Simulation summary

r2SCAN predicts that tetragonal V₂O₂Se (I4₁md, #109) (remark: doubtful: it includes the strain energy of another functional's geometry) has an E_form of -1.71 eV atom⁻¹.
LDA gives orthorhombic InBN₂ (Amm2, #38) an electron band mass of 0.28 m₀.
PET-OMat-S (machine-learned potential) gives Cd4Hg2SSe5 (P3m1) an E_form of -0.47 eV atom⁻¹.
PBE0@PBE predicts that wurtzite ZnO (P6₃mc, #186) has a computed VBM–CBM gap of 3.17 eV. In experiments on it, the band gap is 3.44 eV (0 K).